Computed values

We ran DFT-r2SCAN on GaAlAs2 (P-4m2) with Si on 12.5% of the Ga sites (1.4×10²¹ cm⁻³) (ordered alloy, periodic array of neutral dopants, at the undoped r2SCAN lattice, no spin-orbit coupling) (remark: not checked against measurements; the sampled k-points may miss some valleys) and found that its Fermi level above the conduction band edge is 0.532 eV.